Calculations on PbZn4Cl12 (P312) with rev-vdW-DF2 yield a ρ$_{calc}$ of 3.76 g/cc and a ΔE vs. competing phases of 59 meV per atom.